Simulation summary

Calculations on TiNbAl6 in Cmme (at 8 GPa) with PBEsol+DMFT yield a largest lasting moment of a d shell in the paramagnet of 0.139 μB, a largest instantaneous moment of a d shell of 1.711 μB and a mass enhancement of the quasiparticles of 1.115.

Calculations on Fe5Co2Ge (iron cobalt germanide) in No. 139 with PBEsol+DMFT yield a largest lasting moment of a d shell in the paramagnet of 2.131 μB and a largest instantaneous moment of a d shell of 2.495 μB.

Calculations on Fe8GaC4 in I4/m with PBEsol+DMFT yield a largest lasting moment of a d shell in the paramagnet of 0.960 μB, a largest instantaneous moment of a d shell of 1.966 μB and a mass enhancement of the quasiparticles of 2.152.

Calculations on SrSn2NiF8 in P2/m (on the lattice of SrCo2NiF8) with PBEsol+DMFT yield a largest lasting moment of a d shell in the paramagnet of 1.914 μB and a largest instantaneous moment of a d shell of 1.937 μB.

With PBEsol+DMFT, we obtain for DyMnSb2 (dysprosium manganese antimonide) in No. 129 a largest lasting moment of a d shell in the paramagnet of 3.414 μB and a largest instantaneous moment of a d shell of 3.580 μB.

With PBEsol+DMFT, we obtain for Cr2Pt9Cu in P4/mmm a largest lasting moment of a d shell in the paramagnet of 3.341 μB and a largest instantaneous moment of a d shell of 3.626 μB.

With PBEsol+DMFT, we obtain for RuVMo2N2 (ruthenium vanadium molybdenum nitride) in No. 38 a largest lasting moment of a d shell in the paramagnet of 0.294 μB, a largest instantaneous moment of a d shell of 1.778 μB and a mass enhancement of the quasiparticles of 1.246.

Calculations on the Ti-Sn compound Ti2Sn in No. 194 with PBEsol+DMFT yield a largest lasting moment of a d shell in the paramagnet of 0.221 μB, a largest instantaneous moment of a d shell of 1.695 μB and a mass enhancement of the quasiparticles of 1.264.